Simulation summary

- NbPb$_{2}$Na$_{3}$S$_{6}$ (C2/m): r²SCAN ΔE(VB1–VB2) 1.05 eV
- FrAtCl$_{2}$ (R$\bar{3}$m): r²SCAN+rVV10 ΔE(VB1–VB2) 0.26 eV
- Zn2PCl (I-42d): r²SCAN ΔE(VB1–VB2) 0.00 eV
- C4H8ClNO2S (P21/c): r²SCAN+rVV10 ΔE(VB1–VB2) 0.00 eV
- K₂ZnGe₂O₆ (C222₁): r²SCAN ΔE(VB1–VB2) 0.05 eV
- SnSrSiO$_{5}$ (C2/c): r²SCAN ΔE(VB1–VB2) 0.22 eV
- PrNa$_{3}$Cl$_{6}$ (R3): r²SCAN+rVV10 ΔE(VB1–VB2) 0.00 eV
- CaSr$_{2}$BaSe$_{4}$ (P2/m): r²SCAN+rVV10 ΔE(VB1–VB2) 0.00 eV
- Rb2KTlI4 (P2/m): r²SCAN+rVV10 ΔE(VB1–VB2) 0.47 eV
- CaPtP2O7 (Imma): r²SCAN ΔE(VB1–VB2) 1.65 eV
- PdCeRa$_{2}$O$_{6}$ (Fm$\bar{3}$m): r²SCAN ΔE(VB1–VB2) 0.00 eV
- SnCs (I4$_{1}$/acd): r²SCAN ΔE(VB1–VB2) 0.13 eV